Calculated properties

Q: What does DFT (r2SCAN) give for MgSi [P21/m]?
A: The ε1 at 633 nm is 14 and the imaginary part of the dielectric function at 633 nm is 21.

Task: estimate the r2SCAN+rVV10 result for LiMn3Se2S4 [P-3m1].
Answer: ε1 at 633 nm 5.7 and imaginary part of the dielectric function at 633 nm 12

Q: What does DFT (r2SCAN) give for MgPd4 [I4/m]?
A: The ε1 at 633 nm is -9.2 and the imaginary part of the dielectric function at 633 nm is 21.

Task: estimate the DFT (r2SCAN) result for Y4Ir2Zn [R-3m].
Answer: ε1 at 633 nm 0.02 and imaginary part of the dielectric function at 633 nm 12

Task: estimate the DFT (r2SCAN) result for Zr2PdZn2 [P4/mbm].
Answer: ε1 at 633 nm -2.8 and imaginary part of the dielectric function at 633 nm 22

Task: estimate the r2SCAN+rVV10 result for Y6PtTe5 [C2/m].
Answer: ε1 at 633 nm 3.9 and imaginary part of the dielectric function at 633 nm 6.3

Task: estimate the DFT (r2SCAN) result for VRuAu [P4/nmm].
Answer: ε1 at 633 nm 3.4 and imaginary part of the dielectric function at 633 nm 39

Q: What does DFT (r2SCAN) give for BaIr3Si2 [P6/mmm]?
A: The ε1 at 633 nm is -2.6 and the imaginary part of the dielectric function at 633 nm is 12.

Q: What does DFT (r2SCAN) give for CaCoSi2 [P21/m]?
A: The ε1 at 633 nm is 3.4 and the imaginary part of the dielectric function at 633 nm is 16.

Q: What does DFT (r2SCAN) give for Sc4GeAs2P [P2/m]?
A: The ε1 at 633 nm is 5.1 and the imaginary part of the dielectric function at 633 nm is 9.8.

Task: estimate the DFT (r2SCAN) result for Fe3Ni [Fm-3m].
Answer: ε1 at 633 nm -6.2 and imaginary part of the dielectric function at 633 nm 22

Task: estimate the r2SCAN+rVV10 result for Ca5Y3Se8 [R-3m].
Answer: ε1 at 633 nm 1.4 and imaginary part of the dielectric function at 633 nm 0.98

Q: What does DFT (r2SCAN) give for Au4In3Ga4 [Immm]?
A: The ε1 at 633 nm is -26 and the imaginary part of the dielectric function at 633 nm is 24.

Q: What does DFT (r2SCAN) give for Ca4Pt3Ag [Pmm2]?
A: The ε1 at 633 nm is -1.5 and the imaginary part of the dielectric function at 633 nm is 18.

Task: estimate the DFT (r2SCAN) result for BaPdZnIn [R3m].
Answer: ε1 at 633 nm -9.0 and imaginary part of the dielectric function at 633 nm 10

Task: estimate the DFT (r2SCAN) result for SrCu7Zn5 [Imm2].
Answer: ε1 at 633 nm -18 and imaginary part of the dielectric function at 633 nm 12

Q: What does DFT (r2SCAN) give for Sc3PdAu2 [P4/mmm]?
A: The ε1 at 633 nm is -4.0 and the imaginary part of the dielectric function at 633 nm is 5.1.

Task: estimate the DFT (r2SCAN) result for Sc4GeSeS2 [P2/m].
Answer: ε1 at 633 nm 4.5 and imaginary part of the dielectric function at 633 nm 9.2

Task: estimate the r2SCAN+rVV10 result for KCuZrTeS2 [Cmcm].
Answer: ε1 at 633 nm 7.9 and imaginary part of the dielectric function at 633 nm 8.5

Q: What does DFT (r2SCAN) give for CaYPd2Al4 [Amm2]?
A: The ε1 at 633 nm is -2.4 and the imaginary part of the dielectric function at 633 nm is 18.

Task: estimate the DFT (r2SCAN) result for Sc3Au2Zn9 [Immm].
Answer: ε1 at 633 nm -10 and imaginary part of the dielectric function at 633 nm 13

Task: estimate the DFT (r2SCAN) result for La2Ni3InGe4 [P-4m2].
Answer: ε1 at 633 nm 5.0 and imaginary part of the dielectric function at 633 nm 17

Q: What does DFT (r2SCAN) give for Ni2Cu3Zn2 [P-1]?
A: The ε1 at 633 nm is -8.3 and the imaginary part of the dielectric function at 633 nm is 16.

Q: What does DFT (r2SCAN) give for La2Pt4AuSn3 [P-4m2]?
A: The ε1 at 633 nm is -0.44 and the imaginary part of the dielectric function at 633 nm is 15.